{"formula": "Al2 La3 O9 Ti1", "sg": "Cmmm", "xc": "LDA", "N(E) within ~0.4 eV of E_F [states/eV per atom]": 0.307, "spin polarisation in the vicinity of the Fermi level [%]": 19.80, "highest spin magnetic moment among all atomic sites [μB]": 0.502}
{"formula": "Mo2 Se1 Te3", "case": "2D slab, in-plane uniaxial ε = -0.5%, ⊥ shortest lattice translation", "xc": "PBEsol", "remark": "doubtful", "IP [eV]": 4.87}